Simulation summary

| compound | case | method | remark | result |
|---|---|---|---|---|
| F-43m SiGe host with nitrogen incorporated at 3.7% of the germanium lattice positions (8.7×10²⁰ cm⁻³) | ordered alloy, periodic array of neutral dopants, at the undoped r2SCAN lattice, site symmetry 3m, no spin-orbit coupling | r2SCAN meta-GGA | not checked against measurements; another form is close in energy, and other methods may prefer it | magnetic moment per dopant 0.98 μB; magnetic moment on N 0.07 μB; magnetic moment on N's neighbors 0.25 μB |
| heavily doped InGaZnO4 (R3m) in which 3.1×10²¹ tungsten atoms per cm³ replace 25% of the gallium atoms | crystal with Ga and Zn in separate layers, periodic array of neutral dopants, at the undoped r2SCAN lattice, site symmetry m, no spin-orbit coupling | HSE06 on r2SCAN geometries | not checked against measurements; another form is close in energy, and other methods may prefer it; dopant states pin the Fermi level, so the carrier count is an estimate | magnetic moment per dopant 2.93 μB; magnetic moment on W 2.01 μB; magnetic moment on W's neighbors 0.16 μB |
| Si (Fd-3m) with N on 1.85% of the Si sites (9.2×10²⁰ cm⁻³) | periodic array of neutral dopants, at the undoped r2SCAN lattice, site symmetry 3m, no spin-orbit coupling | TASK on r2SCAN geometries | not checked against measurements; another form is close in energy, and other methods may prefer it | magnetic moment per dopant 1 μB; magnetic moment on N 0.06 μB; magnetic moment on N's neighbors 0.28 μB |
| heavily W-doped In2O3 (Ia-3) with 3.12% substitution on the In sublattice (9.5×10²⁰ cm⁻³) | periodic array of neutral dopants, site beside 6 O, at the undoped r2SCAN lattice, site symmetry 2, no spin-orbit coupling | LAK on r2SCAN geometries | not checked against measurements; another form is close in energy, and other methods may prefer it | magnetic moment per dopant 1.97 μB; magnetic moment on W 1.51 μB; magnetic moment on W's neighbors 0.04 μB |
| ZnO (space group P63mc) doped with 2.6×10²¹ cm⁻³ Mo (6.25% of the Zn sublattice) | periodic array of neutral dopants, at the undoped r2SCAN lattice, no spin-orbit coupling | HSE06 on r2SCAN geometries | not checked against measurements; its carriers are neither clearly free nor bound | magnetic moment per dopant 3.31 μB; magnetic moment on Mo 2.46 μB; magnetic moment on Mo's neighbors 0.15 μB |
| heavily nitrogen-doped 4H-SiC (P6_3mc) with 1.56% silicon-site substitution (7.6×10²⁰ cm⁻³) | periodic array of neutral dopants, site beside 4 C (quasi-cubic), at the undoped r2SCAN lattice, site symmetry m, no spin-orbit coupling | LAK on r2SCAN geometries | not checked against measurements; another form is close in energy, and other methods may prefer it | magnetic moment per dopant 1 μB; magnetic moment on N 0.23 μB; magnetic moment on N's neighbors 0.28 μB |
| β-Ga2O3 (C2/m) with Ta on 1.67% of the Ga sites (6.3×10²⁰ cm⁻³) | periodic array of neutral dopants, site beside 6 O, at the undoped r2SCAN lattice, no spin-orbit coupling | TASK on r2SCAN geometries | not checked against measurements | magnetic moment per dopant 1 μB; magnetic moment on Ta 0.78 μB; magnetic moment on Ta's neighbors -0.07 μB |
| In-doped 4H-SiC (P6₃mc, 1.3×10²¹ cm⁻³, 2.78% of Si sites substituted) | periodic array of neutral dopants, site beside 4 C (hexagonal), at the undoped r2SCAN lattice, site symmetry 3m, no spin-orbit coupling | TASK on r2SCAN geometries | not checked against measurements; another form is close in energy, and other methods may prefer it; its carriers are neither clearly free nor bound | magnetic moment per dopant 0.78 μB; magnetic moment on In 0.07 μB; magnetic moment on In's neighbors 0.26 μB |